DFT results

perovskite phase of NaNbO3, stress-free, space group Cc / HSE06 on r2SCAN+rVV10 geometries (remark: not checked against measurements) / computed Eg: 4.30 eV
Sr-substituted Pbca HfO2 (antipolar orthorhombic), Sr/(all cations) = 6.25%, compensating O vacancy site fraction = 3.12%, epitaxial constraint: polar phase (001), biaxial strain 0%, orientation of lowest energy for this phase, 1 SQS, Hf30Sr2O62 / HSE06 on r2SCAN+rVV10 geometries (remark: not checked against measurements) / computed Eg (counting any defect levels): 5.78 eV
polar o-Hf0.5Zr0.5O2 with 12.5% of the cations replaced by Ho and 3.12% of the O sites left vacant as compensation, zero stress, one Hf14Zr14Ho4O62 special quasirandom structure (SQS) / r2SCAN (remark: not checked against measurements; 4f levels left out) / computed Eg (counting any defect levels): 4.21 eV
(Sr, Zr)-codoped w-GaN with Sr on 25% and Zr on 25% of cation sites, 0 GPa, one Ga24Sr12Zr12N48 quasirandom supercell, lowest of the unconstrained ferroelectric switching paths found, 48 formula units / HSE06 on r2SCAN+rVV10 geometries / computed Eg (at the transition state): 2.22 eV
HfO2 in the tetragonal P42/nmc phase with 3.12% strontium and 3.12% tungsten substitution on the cation sublattice, zero stress, one Hf30SrWO64 special quasirandom structure (SQS) / HSE06 on r2SCAN+rVV10 geometries (remark: not checked against measurements; the tetragonal cell is distorted, and is tetragonal only on average) / computed Eg (counting any defect levels): 4.40 eV
rock salt Al0.67Sc0.33N with Ca on 8.33% of the cation sites and Hf on 8.33% of the cation sites, stress-free, one quasi-random Al24Sc16Hf4Ca4N48 cell / LDA (remark: the same calculation in HSE06 missed its lab check) / computed Eg (counting any defect levels): 0.25 eV
Pbcn-Hf0.5Zr0.5O2 containing 6.25 at.% Al (cation basis) and 3.12 at.% Cl (anion basis), zero stress, one Hf15Zr15Al2O62Cl2 special quasirandom structure (SQS) / HSE06 on r2SCAN+rVV10 geometries (remark: not checked against measurements) / computed Eg (counting any defect levels): 5.99 eV
wurtzite GaN with Ca on 33.3% of the cation sites and Nb on 16.7% of the cation sites, stress-free, one quasi-random Ga24Ca16Nb8N48 cell, uniform polarization reversal through the layered hexagonal structure / HSE06 on r2SCAN+rVV10 geometries / computed Eg (at the transition state): 2.07 eV
NaCl-type AlN with 8.33% Be and 8.33% Sn substitution on the cation sublattice, zero stress, one Al40Be4Sn4N48 special quasirandom structure (SQS) / PBEsol (remark: the same calculation in HSE06 missed its lab check) / computed Eg (counting any defect levels): 3.21 eV
bilayer of GaSe-type GaInSe2 (Se-In-Ga-Se from the bottom) on GaSe-type GaInSe2 (Se-Ga-In-Se from the bottom) in AbbA BaaB stacking, stacking order: bottom → top, anions: uppercase / optB86b-vdW (remark: not checked against measurements) / computed Eg: 1.05 eV
wurtzite-structure Al0.67Sc0.33N with 16.7% of its cation sites occupied by Y, biaxially strained (+2%) (0001) film, single Al24Sc16Y8N48 SQS, coherent polarization reversal through the layered hexagonal phase / HSE06 on r2SCAN+rVV10 geometries / computed Eg (at the transition state): 2.06 eV
polar orthorhombic (Pca21) HfO2 with Sc on 6.25% of the cation sites and compensating vacancies on 1.56% of the O sites, (111) film at -1% biaxial strain, one quasi-random Hf30Sc2O63 cell, uniform polarization reversal with oxygen crossing the cation planes, through Pbcm / HSE06 on r2SCAN+rVV10 geometries / computed Eg (at the transition state): 4.84 eV